Relaxed structures from a DFT study of the etch step (*Si)3SiI + I(g) → (*Si)2SiI2 + *Si• (I• breaking the Si-Si back bond) on Si(111), with one H on each top Si atom

They can include metastable forms and reference structures, such as a clean host or a free molecule. Learned potentials proposed many of the starting structures, and made any amorphous part.

A slab (H17ISi54), relaxed in r2SCAN+rVV10 with the first 27 atoms held:
72
Lattice="11.531 0 0 -5.7655 9.9861 0 0 0 22.5" pbc="T T F"
H 1.922 1.11 6
H 5.765 1.11 6
H 9.609 1.11 6
H 0 4.438 6
H 3.844 4.438 6
H 7.687 4.438 6
H -1.922 7.767 6
H 1.922 7.767 6
H 5.766 7.767 6
Si 1.922 1.11 7.496
Si 5.765 1.11 7.496
Si 9.609 1.11 7.496
Si 0 4.438 7.496
Si 3.844 4.438 7.496
Si 7.687 4.438 7.496
Si -1.922 7.767 7.496
Si 1.922 7.767 7.496
Si 5.766 7.767 7.496
Si 0 0 8.28
Si 3.844 0 8.28
Si 7.687 0 8.28
Si -1.922 3.329 8.28
Si 1.922 3.329 8.28
Si 5.766 3.329 8.28
Si -3.844 6.657 8.28
Si 0 6.657 8.28
Si 3.844 6.657 8.28
Si 0 0 10.63
Si 7.688 0 10.63
Si -1.922 3.328 10.63
Si 1.921 3.328 10.629
Si 5.767 3.328 10.629
Si -3.841 6.658 10.628
Si -0.002 6.659 10.628
Si 3.844 6.659 10.629
Si -1.921 9.983 10.628
Si 0 2.219 11.419
Si 3.844 2.217 11.411
Si 7.689 2.218 11.42
Si -1.921 5.547 11.418
Si 1.921 5.548 11.411
Si 5.768 5.548 11.411
Si -3.844 8.876 11.417
Si 0.002 8.876 11.417
Si 3.844 8.876 11.42
Si 0 2.219 13.772
Si 3.845 2.204 13.765
Si 7.688 2.219 13.772
Si -1.922 5.547 13.769
Si 1.909 5.555 13.764
Si 5.779 5.554 13.765
Si -3.843 8.876 13.768
Si 0 8.877 13.768
Si 3.844 8.877 13.773
Si 1.92 1.107 14.537
Si 5.771 1.107 14.539
Si 9.61 1.109 14.536
Si -0.002 4.435 14.538
Si 3.845 4.438 14.474
Si 7.691 4.435 14.54
Si -1.921 7.766 14.532
Si 1.923 7.77 14.537
Si 5.766 7.77 14.538
H 1.922 1.101 16.031
H 5.767 1.1 16.033
H 9.61 1.111 16.031
H -0.006 4.442 16.032
H 7.695 4.442 16.034
H -1.92 7.767 16.027
H 1.913 7.77 16.031
H 5.775 7.768 16.032
I 3.845 4.438 16.958

A slab (H17I2Si54, net moment 1 μB), relaxed in r2SCAN+rVV10 with the first 27 atoms held:
73
Lattice="11.531 0 0 -5.7655 9.9861 0 0 0 27.5" pbc="T T F"
H 1.922 1.11 6
H 5.765 1.11 6
H 9.609 1.11 6
H 0 4.438 6
H 3.844 4.438 6
H 7.687 4.438 6
H -1.922 7.767 6
H 1.922 7.767 6
H 5.766 7.767 6
Si 1.922 1.11 7.496
Si 5.765 1.11 7.496
Si 9.609 1.11 7.496
Si 0 4.438 7.496
Si 3.844 4.438 7.496
Si 7.687 4.438 7.496
Si -1.922 7.767 7.496
Si 1.922 7.767 7.496
Si 5.766 7.767 7.496
Si 0 0 8.28
Si 3.844 0 8.28
Si 7.687 0 8.28
Si -1.922 3.329 8.28
Si 1.922 3.329 8.28
Si 5.766 3.329 8.28
Si -3.844 6.657 8.28
Si 0 6.657 8.28
Si 3.844 6.657 8.28
Si 0 0.001 10.63
Si 7.686 0.002 10.629
Si -1.922 3.329 10.631
Si 1.919 3.328 10.629
Si 5.768 3.329 10.63
Si -3.842 6.659 10.63
Si -0.005 6.66 10.629
Si 3.844 6.66 10.63
Si -1.921 9.981 10.627
Si -0.001 2.219 11.42
Si 3.844 2.217 11.404
Si 7.688 2.219 11.421
Si -1.923 5.547 11.422
Si 1.921 5.55 11.409
Si 5.766 5.548 11.417
Si -3.844 8.877 11.416
Si 0.001 8.877 11.42
Si 3.842 8.879 11.416
Si 0 2.22 13.773
Si 3.847 2.195 13.757
Si 7.69 2.222 13.774
Si -1.924 5.55 13.774
Si 1.902 5.563 13.763
Si 5.789 5.565 13.774
Si -3.843 8.877 13.765
Si -0.002 8.875 13.772
Si 3.843 8.881 13.764
Si 3.843 4.438 14.442
Si 1.919 1.107 14.536
Si 5.774 1.107 14.54
Si 9.61 1.109 14.537
Si -0.004 4.436 14.54
Si -1.924 7.768 14.539
Si 1.926 7.776 14.541
Si 5.763 7.783 14.54
Si 7.693 4.435 14.552
H 1.931 1.103 16.03
H 5.762 1.105 16.034
H 9.612 1.104 16.031
H 0.001 4.445 16.034
H 7.693 4.439 16.046
H -1.926 7.771 16.033
H 1.926 7.767 16.035
H 5.763 7.792 16.031
I 3.799 4.33 16.954
I 6.014 6.017 18.619

A slab (H17I2Si54, net moment 1 μB), relaxed in r2SCAN+rVV10 with the first 27 atoms held:
73
Lattice="11.531 0 0 -5.7655 9.9861 0 0 0 27.5" pbc="T T F"
H 1.922 1.11 6
H 5.765 1.11 6
H 9.609 1.11 6
H 0 4.438 6
H 3.844 4.438 6
H 7.687 4.438 6
H -1.922 7.767 6
H 1.922 7.767 6
H 5.766 7.767 6
Si 1.922 1.11 7.496
Si 5.765 1.11 7.496
Si 9.609 1.11 7.496
Si 0 4.438 7.496
Si 3.844 4.438 7.496
Si 7.687 4.438 7.496
Si -1.922 7.767 7.496
Si 1.922 7.767 7.496
Si 5.766 7.767 7.496
Si 0 0 8.28
Si 3.844 0 8.28
Si 7.687 0 8.28
Si -1.922 3.329 8.28
Si 1.922 3.329 8.28
Si 5.766 3.329 8.28
Si -3.844 6.657 8.28
Si 0 6.657 8.28
Si 3.844 6.657 8.28
Si 0 0.002 10.631
Si 7.688 0 10.631
Si -1.92 3.327 10.631
Si 1.919 3.327 10.631
Si 5.769 3.326 10.63
Si -3.841 6.659 10.626
Si -0.003 6.66 10.628
Si 3.843 6.661 10.63
Si -1.921 9.982 10.628
Si 0.001 2.219 11.429
Si 3.845 2.217 11.41
Si 7.69 2.218 11.421
Si -1.922 5.547 11.413
Si 1.921 5.548 11.409
Si 5.767 5.548 11.406
Si -3.844 8.875 11.414
Si 0.002 8.877 11.42
Si 3.845 8.878 11.422
Si 0.005 2.22 13.784
Si 3.844 2.191 13.764
Si 7.692 2.217 13.774
Si -1.922 5.55 13.761
Si 1.898 5.561 13.763
Si 5.787 5.558 13.761
Si -3.841 8.874 13.762
Si 0 8.875 13.771
Si 3.845 8.879 13.774
Si 3.84 4.435 14.441
Si 1.92 1.099 14.544
Si 5.774 1.107 14.542
Si 9.614 1.11 14.544
Si -0.009 4.44 14.544
Si 7.696 4.434 14.537
Si -1.923 7.765 14.532
Si 1.925 7.773 14.542
Si 5.768 7.773 14.537
H 1.944 1.079 16.035
H 5.765 1.103 16.036
H 9.609 1.107 16.039
H 7.698 4.448 16.031
H -0.014 4.47 16.034
H -1.926 7.762 16.027
H 1.917 7.765 16.036
H 5.78 7.767 16.031
I 3.945 4.496 16.952
I 1.486 3.088 18.565
